Within CCSD(T)//PBE0-D3(BJ), the gas-phase reaction CuCp → Cu + Cp (remark: not checked against measurements; the program warned about an electronic state) is found to have a bond dissociation enthalpy at 298 K of 259.6 kJ/mol.
Within r²SCAN, an O atom (bonded to 3 Ga; 2.68 Å from the defect) (the lower in coupling of 2 such) at an O vacancy with one H 2.5 Å away (charge -1; as H on metal; the missing O was bonded to 3 Ga; the metals nearest to the vacant site are Ga at 1.1 Å, Ga at 1.6 Å, Ga at 2.5 Å, Ga at 3.1 Å and Ga at 3.4 Å) in non-crystalline Ga2O3 (remark: such values missed their lab check; a learned potential made the glass; metals trap two of the electrons) is found to have a quadrupole coupling C_Q of ¹⁷O of -6.16 MHz and a field-gradient asymmetry η of 0.70.
Ag on Zr's site in monoclinic ZrO2 in P21/c (net spin 1 μB at charge +2 and 0 μB at charge +1, in a metastable form at charge +1) was studied in HISS + one-dimensional multiphonon theory with HSE06 coupling (remark: the same atoms are lower as another defect; the host also self-traps holes; such values missed their lab check badly, and real capture can be far faster), where its direct multiphonon capture cross-section at 300 K (hole capture at charge +1) equals 1.7e-18 cm².
Within r2SCAN+rVV10, a single Ag atom adsorbed on Al(111) at a biaxial strain of −1.5% (remark: this method missed its lab check on metal adatoms) is found to have an adsorption energy from the free atom (negative if bound) of -2.367 eV.
Within ωB97M-V/C-PCM//B3LYP-D4, F⁻-induced Mo–O bond scission in the MoO3 model cluster MoO2(OH)-OMoO2OH in water (no further explicit waters, etchant at 1 mol/L, a path on which the metal first binds the new group) (remark: this method missed its lab check; includes the metal's uptake of water; the metal may hold too few waters; with so few waters the separated reactants lie too high, so the etchant seems too reactive; forms with a further bridge, which can be much lower, were left out) is found to have a Gibbs energy of the reactant complex relative to the separated reactants (25 °C) of -99.1 kJ/mol, a Gibbs energy of the first transition state relative to the separated reactants (Mo-F forms and H transfer, 25 °C) of -96.7 kJ/mol, a Gibbs energy of the intermediate relative to the separated reactants (with the bond whole and a new group other than water on the metal, 25 °C) of -120.3 kJ/mol and a Gibbs energy of the product complex relative to the separated reactants (25 °C) of -106.5 kJ/mol.
Within RPBE//rev-vdW-DF2, the reaction SiH2I2* → SiH2I* + I* on Si-terminated PtSi(011) (axes b < a < c) precovered with 6.3 I per nm² (1.58 nm² cell) (remark: the surface itself rearranges; the barrier may be too high, as the path starts above the reactants' lowest state; the layer rearranges into a higher form than its reference, and a lower one may exist; the reactant is unbound in this method, so this means little) is found to have an activation barrier from the adsorbed reactant of 2.76 eV.
Within rev-vdW-DF2, an ordered monolayer of the carboxylic acid C5H10O2 (R-COOH → RCOO* + H*, R = butyl, H* on a surface anion) on clean α-Al2O3(1-102) surface (4.11 molecules per nm², 1 per cell) (remark: this kind of calculation missed its lab check) is found to have a monolayer thickness (from the uncoated surface's top atom to the molecules', not counting H) of 5.8 Å.
Within r²SCAN, Ir on Sn's site in rutile SnO2 in P42/mnm (in its lowest form at each charge) (remark: the supercell may bias an open shell's anisotropy; not checked against measurements) is found to have a slope of the formation energy with tensile biaxial strain in the (001) plane (charge +2, Fermi level at the valence band top) of 123 meV/% and a slope of the formation energy with tensile strain under uniaxial stress along [100] (charge +2, Fermi level at the valence band top) of 25 meV/%.
An In atom (bonded to 5 O; 2.86 Å from the defect) at an O vacancy (charge +2; the missing O was bonded to 2 In and 1 Ga; nearest metals Ga at 2.3 Å, In at 2.5 Å, Zn at 2.6 Å, In at 2.9 Å and Zn at 3.2 Å) in amorphous InGaZnO4 (cooled at 3 K/ps) was studied in LAK on r2SCAN geometries (remark: such values missed their lab check, which had only other elements; a learned potential made the glass; includes a lasting rearrangement of the glass; the sign means little, as η is near 1), where its quadrupole coupling C_Q of ¹¹⁵In equals -103 MHz.
The band of the Hf-O stretch of OH bonded to Hf (mixed with the Ti-O stretch of O bonded to C, Hf and Ti; Hf-O stretch of O bonded to Hf and Ti; 2 modes per cell) at the reacting site after the step Hf-O-H* + Ti(OMe)4 → Hf-O-Ti(OMe)3* + MeOH (earlier: HfCl4 binds at O-H and loses Cl as HCl, then H2O replaces the grafted group's Cl with OH, releasing HCl (three times)) on α-cristobalite SiO2(101) surface with 4.9 single silanol groups per nm² (1.6 nm² cell) was studied in r2SCAN+rVV10 (remark: not checked against measurements; the product may have lower forms; less sure, as it couples to atoms that were held), where its infrared intensity (per cell, field normal to the surface) equals 6.2 km/mol.
V_Ge near the SiO2/Si0.5Ge0.5(001) interface with Si0.5Ge0.5 coherently strained to Si (3.3 Å into the Si0.5Ge0.5 from interface 2, at a site bonded to 2 Ge + 2 Si) was studied in HISS (remark: one site in one model; shallow levels aren't counted; a nearby site is lower; a lower state of another sort isn't counted), where its stable charge with the Fermi level at the VBM of Si0.5Ge0.5 equals 1 e and its stable charge with the Fermi level at the CBM of Si0.5Ge0.5 equals -1 e.
Within DD-RSH-CAM, a silver-on-molybdenum substitution in 3R-MoS2 in R3m is found to have a distance from the Ag atom to its nearest neighbour, S (charge 0) of 2.50 Å, a displacement of the Ag atom from the lattice site (charge 0) of 0.21 Å, a distance from the Ag atom to its nearest neighbour, S (charge -1) of 2.47 Å, a displacement of the Ag atom from the lattice site (charge -1) of 0.26 Å, a distance from the Ag atom to its nearest neighbour, S (charge -2) of 2.55 Å and a displacement of the Ag atom from the lattice site (charge -2) of 0.30 Å.
Within LAK on r2SCAN geometries, an In atom (bonded to 5 O; to 6 O without the defect; 3.08 Å from the defect) at interstitial H (charge -1; as H on metal; nearest metals Zn at 1.6 Å, Ga at 1.8 Å, In at 2.8 Å, In at 3.1 Å and In at 3.3 Å) in amorphous oxide with a metal composition of In:Ga:Zn = 2:1:2 (remark: such values missed their lab check, which had only other elements; a learned potential made the glass; usually not the lowest form at this charge) is found to have a quadrupole coupling C_Q of ¹¹⁵In of 223 MHz.
GaSb in F-43m (in tension along [110], other stresses relaxed) was studied in PBEsol, where its true tensile stress (at 15% tensile strain) equals 7.61 GPa, its true tensile stress (at 17.5% tensile strain) equals 7.78 GPa, its true tensile stress (at 18.8% tensile strain) equals 7.88 GPa, its true tensile stress (at 20% tensile strain) equals 7.79 GPa, its true tensile stress (at 20.6% tensile strain) equals 7.70 GPa and its true tensile stress (at 21.2% tensile strain) equals 7.27 GPa.
Within DD-PBE0 on r2SCAN geometries, an additional zinc atom in the amorphous La2O3 matrix (charge +1, Fermi level at mid-gap, mean over cells' lowest sites) (remark: not checked against measurements; a learned potential made the glass; charge or spin leaves the guest in some cells; the glass settled further in some cells) is found to have a solution energy (against a free Zn atom) of -0.67 eV.
Within RPBE on rescaled rev-vdW-DF2 geometries, the outward C diffusion step at the NiSi(010) surface terminated by Ni and Si (axes b < a < c, 1.7 C atoms/nm², from its most stable site 2.15 to 4.3 Å deep to that up to 2.15 Å deep) (remark: not checked against measurements; metastable, as a structure with a displaced host atom lies lower; the saddle leads to a state with a displaced host atom; not the effective barrier, as the route passes a lower minimum that would trap the atom) is found to have an energy of the saddle point relative to the starting site (without zero-point energy) of 0.32 eV.